Computed values

Formula  Space group  Case  Theory  Remark  Result
low-density amorphous InGaZnO4 (5.24 g/cm³)  -  Ga atom (bonded to 4 O; 2.61 Å from the defect) at interstitial H (charge -1; as a hydroxyl; nearest metals Ga at 2.4 Å, Zn at 2.5 Å, Ga at 2.6 Å, Zn at 2.6 Å and Zn at 3.0 Å)  r²SCAN  such values missed their lab check; a learned potential made the glass; metals trap two of the electrons, and in HSE06 such forms are almost never as stable as charge +1; includes a lasting rearrangement of the glass  quadrupole coupling C_Q of ⁷¹Ga 19.4 MHz; field-gradient asymmetry η 0.87
Si (001) (2×1 phase, H-capped elsewhere)  -  band of the umbrella of SiH3 bonded to Ge (mixed with the umbrella of SiH3 bonded to Si; one mode per cell) at the reacting site after the step Si2H6(g) → SiH3* + SiH3* (at the two atoms of one dimer (bare Si and bare Ge)), 2.4 nm² surface cell  GGA-PBEsol  the product may have lower forms  harmonic wavenumber 794 cm-1
Al3Sc  Pm-3m  free-standing 0.71 nm thick (111) film, 3 atomic layers, with 3.5 Cl atoms/nm² adsorbed in an ordered layer on the top face, 300 K, current along [1-21]  PBEsol on rescaled r²SCAN geometries  not checked against measurements  ballistic conductance per width (Fermi level shifted by -0.2 eV) 3.18 G₀/nm; ballistic conductance per width (Fermi level shifted by -0.1 eV) 2.57 G₀/nm; ballistic conductance per width (Fermi level shifted by +0.1 eV) 3.41 G₀/nm; ballistic conductance per width (Fermi level shifted by +0.2 eV) 3.58 G₀/nm
SrTiO3 in non-crystalline form  -  reaction Sr-O + H2O → Sr-OH + H-O of one molecule with one Sr-O bond, attack at Sr in 7-fold O coordination, breaking a typical 2.59 Å bond to O, which has 1 Ti and 3 Sr nearest neighbors and bond angles of 89°, 97° and 110° with that bond  r²SCAN+rVV10  this method missed its lab check on reaction energies; a learned potential made the glass; other bonds change too; the search is unsure in glasses with a metal; the attacked bond doesn't fully break  free energy of reaction (each gas at 1 bar, 25 °C) 0.58 eV; free energy of reaction (each gas at 1 bar, 400 °C) 1.21 eV; free energy of reaction (each gas at 1 bar, 900 °C) 2.02 eV
(0001) surface of fluorinated α-Al2O3, 15.3 F atoms/nm²  -  reaction Al* + 3 F* + 3 HCl(g) → Al vacancy + AlCl3(g) + 3 HF(g) at a top Al atom (originally bonded to 3 O and 3 F), 1.37 nm² supercell  HSE06-D3(BJ)//r²SCAN+rVV10  r2SCAN+rVV10 missed its lab check on which materials etch  overall reaction energy per atom removed 5.07 eV
Σ83 (735)[11-2] symmetric tilt grain boundary in rock-salt TaC  -  -  r²SCAN  not checked against measurements  work of separation to the crystal's plain, relaxed faces 4.53 J/m²; work of cleaving the perfect crystal on the boundary's planes 6.98 J/m²
perovskite-structured LaScO3  -  P21/c phase, (111) film, biaxial strain of +2%  r²SCAN+rVV10  not checked against measurements  effective coordination number of Sc 6; largest displacement of Sc from its ideal site 0.00 Å; largest displacement of O from its ideal site 0.59 Å
elementary step CH2CHCCHCHCHC* + O* → CHCHCCHCHCHC* + OH* on Rh(111)  -  -  harmonic transition-state theory on r²SCAN+rVV10//rev-vdW-DF2  the same calculation in rev-vdW-DF2 missed its lab check on barriers; the slab's lower magnetic state isn't used  log10 of the forward rate constant in s⁻¹ (200 °C, per site at unit coverages) -0.4; log10 of the forward rate constant in s⁻¹ (300 °C, per site at unit coverages) 2.0; log10 of the forward rate constant in s⁻¹ (400 °C, per site at unit coverages) 3.7; log10 of the backward rate constant in s⁻¹ (300 °C, per site at unit coverages) 2.2
[WO2(HPO4)(OH)2(H2O)]²⁻ + H3PO4 ⇌ [WO2(HPO4)(H2PO4)(OH)(H2O)]²⁻ + H2O in water  -  ligand, in any protonation state: phosphate  ωB97M-V/C-PCM//B3LYP-D4 with no outer waters  not checked against measurements, and ωB97M-V/SMD's mean absolute error on binding constants is 8.1 log units  log10 of the equilibrium constant at 25 °C 10.7
neutral Ru atom interacting with a neutral Sb atom in vacuum  -  lowest-energy electronic solution found, classical scattering integral over the repulsive part of the pair potential, Ru impact on Sb at rest, energy as E_lab  scalar-relativistic r²SCAN  not checked against measurements  nuclear stopping cross section (at 183 eV) 485 eV Å²; nuclear stopping cross section (at 549 eV) 938 eV Å²; nuclear stopping cross section (at 1830 eV) 1740 eV Å²; nuclear stopping cross section (at 5490 eV) 2860 eV Å²
a regular Si atom (as a self-trapping site) near the interface of monoclinic HfO2(001) on amorphous SiO2  -  0.6 Å into the amorphous SiO2 from interface 1, at a site bonded to 4 O, Fermi level at the VBM of monoclinic HfO2  HSE  one site in one model; includes a wider rearrangement of the stack; not checked against measurements  formation energy from the neutral site as built (charge -2) 10.43 eV
the reaction Al(CH3)2Cl* + RhF6* → Al(CH3)2ClF* + RhF5* on Al/Rh-terminated RhAl(110)  -  -  r²SCAN+rVV10//rev-vdW-DF2  this method puts whole depositions too far uphill  reaction energy (each species adsorbed separately) -3.92 eV
the reaction MoO2Cl2(g) + 3 H2(g) → Mo(s) + 2 HCl(g) + 2 H2O(g)  -  -  ωB97M(2) with measured sublimation enthalpies  the same calculation in ωB97M-V missed its lab check  reaction enthalpy at 298 K -0.21 eV
amorphous SiO2 with 4.1 OH per nm², carrying the product of Ru(chd)(CO)3 → Ru(chd)(CO)2* + CO  -  reaction Ru(chd)(CO)2* + H2 → Ru(chd)(CO)2(H2) (which leaves the surface), surface cell area 1.45 nm²  r²SCAN+rVV10  not checked against measurements; one patch of a glass that a learned potential made; the precursor's own reaction is doubtful; the slab has a lower form  reaction energy (from the separated reactants to the adsorbed products) -0.41 eV; reaction energy (from the separated reactants to the separated products) 0.29 eV; desorption energy of the gaseous product 0.70 eV
electron-attachment-induced cleavage of vapor-phase WSF3 into neutral WF3 and the atomic sulfur anion  -  -  r²SCAN-D4//ωB97X-D3(BJ)  not checked against measurements; a ground state's spin is unsure  thermochemical threshold energy at 0 K 3.14 eV
the reaction Ir(EtCp)(cod)(g) + 9/4 CH3OH(g) → Ir(s) + 15/2 C2H4(g) + 9/4 CO(g)  -  cod: 1,5-cyclooctadiene  optB88-vdW//rev-vdW-DF2  this method missed its lab check, putting depositions too far uphill  electronic reaction energy 5.33 eV; reaction free energy with each gas at 1 bar (200 °C) -0.68 eV; reaction free energy with each gas at 1 bar (300 °C) -1.79 eV; reaction free energy with each gas at 1 bar (400 °C) -2.89 eV
amorphous In-Ga-Zn-O (In:Ga:Zn = 2:1:2)  -  In atom (bonded to 5 O; 3.86 Å from the defect) at interstitial H (charge +1; as a hydroxyl; nearest metals In at 2.6 Å, Zn at 2.7 Å, In at 2.7 Å, In at 2.7 Å and In at 2.8 Å)  r²SCAN  such values missed their lab check, which had only other elements; a learned potential made the glass  quadrupole coupling C_Q of ¹¹⁵In 164 MHz; field-gradient asymmetry η 0.39
non-crystalline SiBCN with 8 atom % H (represented by Si28B24N54C8H10)  -  reaction B-C + H2 → B-H + H-C of one molecule with one B-C bond, at one 1.72 Å bond picked for a low transition state, with the attacked B bonded to 1 N and 2 C, and the leaving C to 4 B at angles of 87°, 109° and 119° to the bond, at the transition state  r²SCAN+rVV10  the glass is a bond-switching model; other bonds change too  Bader charge of the attacked B 1.94 e; Bader charge of the leaving C -2.24 e; Bader charge of the molecule's attacking H -0.36 e; Bader charge of the transferred H 0.09 e
CH3CHC(a) → CH2CHC(a) + H(a) on the Al-terminated (100) face of RuAl  -  -  harmonic transition-state theory on optB88-vdW//rev-vdW-DF2  the same calculation in rev-vdW-DF2 missed its lab check on barriers  log10 of the forward rate constant in s⁻¹ (200 °C) 0.1; log10 of the forward rate constant in s⁻¹ (300 °C) 2.2; log10 of the forward rate constant in s⁻¹ (400 °C) 3.7; log10 of the backward rate constant in s⁻¹ (300 °C, per site at unit coverages) 0.2
calcium-doped tetragonal Hf0.5Zr0.5O2 (space group P42/nmc) with Ca on 6.25% of its cation sites and compensating vacancies on 3.12% of its O sites  -  zero pressure, one Hf15Zr15Ca2O62 SQS  r²SCAN+rVV10  the tetragonal cell is distorted, and is tetragonal only on average  density 7.923 g/cm³; effective polar phonon frequency 246 cm-1
neutral Y atom interacting with a neutral Pt atom in vacuum  -  lowest state identified, spin-unrestricted SCF  scalar-relativistic MP2  unlike r2SCAN's  net number of unpaired spins (0.4 Å apart) 1; net number of unpaired spins (0.8 Å apart) 1
gaseous SiH2(NSi2H6)  -  name: (disilylamido)dihydridosilicon  ωB97M-V//ωB97X-D3(BJ)  not checked against measurements  vertical ionization energy 7.68 eV; adiabatic ionization energy 6.50 eV; vertical electron affinity 0.91 eV; adiabatic electron affinity 1.80 eV; anion vertical detachment energy 2.61 eV
Nb  Im-3m  free-standing 2.99 nm thick (100) film, 18 atomic layers, 300 K, current along [001]  r²SCAN  not checked against measurements  ballistic conductance per width (Fermi level shifted by -0.2 eV) 63.3 G₀/nm; ballistic conductance per width (Fermi level shifted by -0.1 eV) 58.1 G₀/nm; ballistic conductance per width (Fermi level shifted by +0.1 eV) 50.7 G₀/nm; ballistic conductance per width (Fermi level shifted by +0.2 eV) 42.6 G₀/nm
amorphous In-Ga-Zn oxide (In:Ga:Zn = 5:1:6)  -  Ga atom (with a share of the trapped electrons; neighbours O at 1.86, 1.89 and 1.90 Å; nearest metal In at 2.59 Å; 1.49 Å from the defect) at an O vacancy (charge 0; the missing O was bonded to 2 In and 1 Ga; nearest metals Ga at 1.5 Å, In at 1.8 Å, Zn at 3.2 Å, In at 3.3 Å and Zn at 3.4 Å)  r²SCAN  not checked against measurements; a learned potential made the glass; includes a lasting rearrangement of the glass; with the core hole its sign may differ  initial-state Ga 1s binding-energy shift (relative to its element's mean in the defect-free film) 0.03 eV; initial-state Ga 1s binding-energy shift (relative to the same atom without the defect) -0.18 eV